Simulation summary

DFT-PBEsol run on ScHfSn (P4/nmm) finished: bulk elastic modulus = 89 GPa
PET-OMAD-S (machine-learned potential) run on Ir7Ru (P-6m2) finished: bulk elastic modulus = 360 GPa